Computed values

* amorphous In-Ga-Zn oxide (In:Ga:Zn = 4:2:3), O atom (bonded to 1 In, 1 Ga and 1 Zn; 3.65 Å from the defect) at an O vacancy holding one H (charge -1; as H on metal; the missing O was bonded to 2 In and 2 Zn; nearest metals In at 1.7 Å, In at 2.1 Å, Zn at 2.3 Å, Zn at 2.3 Å and In at 3.2 Å): HSE06 on r2SCAN geometries (remark: such values missed their lab check; a learned potential made the glass; metals trap two of the electrons, and in HSE06 such forms are almost never as stable as charge +1) ¹⁷O C_Q 4.08 MHz
* amorphous gallium zinc oxide with an atomic Ga:Zn ratio of 5:1, O atom (bonded to 3 Ga at 1.83 to 1.98 Å), defect-free, melt-quenched sample 8: r2SCAN with semicore states (remark: such values missed their lab check; a learned potential made the glass) ¹⁷O C_Q 6.09 MHz
* amorphous gallium zinc oxide with an atomic Ga:Zn ratio of 2:1, O atom (neighbours Ga at 1.85 Å (which has 4 O), Ga at 1.92 Å (4 O), Zn at 1.95 Å (3 O); 1.98 Å from the defect) at an O vacancy (charge +2; the missing O was bonded to 2 Ga and 1 Zn; nearest metals Ga at 2.3 Å, Zn at 2.3 Å, Ga at 2.4 Å, Ga at 3.1 Å and Ga at 3.4 Å): r²SCAN (remark: such values missed their lab check; a learned potential made the glass) ¹⁷O C_Q 5.50 MHz, η$_{Q}$ 0.50
* amorphous In-Ga-Zn-O (In:Ga:Zn = 4:1:1), O atom (bonded to 2 In, 1 Ga and 1 Zn; 3.67 Å from the defect) at an O vacancy (charge 0; the missing O was bonded to 2 In and 1 Ga; nearest metals Ga at 1.6 Å, In at 1.8 Å, In at 2.5 Å, In at 3.3 Å and In at 3.5 Å): LAK on r2SCAN geometries (remark: such values missed their lab check; a learned potential made the glass) ¹⁷O C_Q -2.01 MHz
* amorphous In-Ga-Zn-O (In:Ga:Zn = 1:1:2), O atom (bonded to 3 In and 1 Zn at 1.95 to 2.23 Å), defect-free, melt-quenched sample 8: r2SCAN with semicore states (remark: such values missed their lab check; a learned potential made the glass) ¹⁷O C_Q -1.75 MHz
* amorphous In-Ga-Zn oxide (In:Ga:Zn = 1:3:6), O atom (bonded to 1 Ga and 3 Zn; 3.01 Å from the defect) at an O vacancy holding one H (charge +1; as H on metal; the missing O was bonded to 4 Zn; nearest metals Zn at 1.8 Å, Zn at 2.1 Å, Zn at 2.7 Å, Zn at 2.8 Å and Ga at 3.5 Å): r²SCAN (remark: such values missed their lab check; a learned potential made the glass) ¹⁷O C_Q 4.14 MHz, η$_{Q}$ 0.33
* amorphous indium zinc oxide with an atomic In:Zn ratio of 1:1, O atom (bonded to 3 In and 1 Zn; 2.87 Å from the defect) at an O vacancy holding one H (charge +1; as H on metal; the missing O was bonded to 3 In and 1 Zn; nearest metals Zn at 1.8 Å, In at 2.2 Å, In at 2.3 Å, In at 2.8 Å and In at 2.9 Å): r²SCAN (remark: such values missed their lab check; a learned potential made the glass) ¹⁷O C_Q 1.08 MHz, η$_{Q}$ 0.42
* amorphous Ga-Zn oxide (Ga:Zn = 1:2), O atom (neighbours Zn at 1.94 Å (which has 5 O), Ga at 1.96 Å (3 O), Zn at 2.02 Å (4 O), Zn at 2.13 Å (4 O); 2.02 Å from the defect) at an O vacancy holding one H (charge -1; as H on metal; the missing O was bonded to 1 Ga and 2 Zn; nearest metals Zn at 1.3 Å, Zn at 2.0 Å, Ga at 2.7 Å, Ga at 3.2 Å and Ga at 3.4 Å): r²SCAN (remark: such values missed their lab check; a learned potential made the glass; metals trap two of the electrons, and in HSE06 such forms are almost never as stable as charge +1) ¹⁷O C_Q 1.55 MHz, η$_{Q}$ 0.25